Calculated properties

crystal  space group  system  functional  remark  result
elementary step Ir(acac)(CO)$_{2}$(ads) → Ir(acac)(CO)(ads) + CO(ads) on CH$_{3}$-precovered Ir(211) (6.6 CH$_{3}$/nm²)  -  1.82 nm² cell, acac: acetylacetonate  harmonic transition-state theory on rev-vdW-DF2  this method missed its lab check on clean surfaces' barriers; may be too fast, as any rise to the separated fragments isn't counted  log10 of the forward rate constant in s⁻¹ (200 °C) 11.9; log10 of the forward rate constant in s⁻¹ (300 °C) 12.1; log10 of the forward rate constant in s⁻¹ (400 °C) 12.2; log10 of the reaction probability per collision from the gas (300 °C, if the layer doesn't block it) 0.0
C  Fd-3m  Ge on C's site next to Mg on C's site, charge +1, spin 1/2, about Cs symmetry, nucleus: Mg with 9 C at 1.83 to 2.12 Å and 1 Ge at 2.25 Å, part of the defect, 1.86 Å from the atom with the most spin  DD-PBE0 on HSE06 geometries  the isotropic part lacks core polarization  isotropic ²⁵Mg hyperfine coupling a 0.46 MHz; axial ²⁵Mg hyperfine coupling b (A∥ = a + 2b) -2.57 MHz
a single Y adatom on bare MgO(100)  -  -  transition-state theory on r2SCAN+rVV10  this method missed its lab check on barriers  rate per path of hopping in the easiest direction (25 °C) 1.0 s⁻¹; rate per path of hopping in the easiest direction (100 °C) 280 s⁻¹; rate per path of hopping in the easiest direction (250 °C) 180000 s⁻¹; rate per path of hopping in the easiest direction (400 °C) 6.2e+06 s⁻¹
polar orthorhombic hafnium oxide  Pca2$_{1}$  H in an interstitial position adjacent to a substitutional N impurity at the O site, charge -1, spin 1/2, on the O site with 3 Hf at a mean 2.10 Å, about C1 symmetry, nucleus: Hf with 7 O at 2.06 to 2.26 Å, with the most spin  DD-PBE0 on HSE06 geometries  hardly checked against measurements for such a metal; this charge is never the stable one; the electron may be partly the host's own; the orbital term is left out, and may be large; the isotropic part lacks core polarization  isotropic ¹⁷⁷Hf hyperfine coupling a -2.92 MHz; axial ¹⁷⁷Hf hyperfine coupling b (A∥ = a + 2b) 9.39 MHz